1. about 10 Å of melt-quenched TaN sandwiched between fcc Cu(111) contacts, the lowest in energy of 3 small samples, listed from the bottom up, close-packed rows parallel, the two leads aligned: r2SCAN + Landauer transport (remark: this method missed its lab check on sharp joins of pure metals; a learned potential made the glass) specific resistance 3.24 fΩ m², mean electron reflection probability 78.3 %, Landauer conductance per area 0.2418 ×10¹⁵ S/m²
2. hcp Ru(0001) / D023 Al3Zr(114) junction, listed from the bottom up, matched at 28:3 surface cells, strained by up to 1.1%, each crystal's close-packed rows turned from the last one's by 13°: PBEsol + Landauer transport (remark: the same calculation in r2SCAN missed its lab check on sharp joins of pure metals; an idealized interface) specific resistance 1.91 fΩ m², mean electron reflection probability (incident from the lower Ru) 83.0 %, mean electron reflection probability (incident from the upper Al3Zr) 26.1 %, Landauer conductance per area 0.2849 ×10¹⁵ S/m²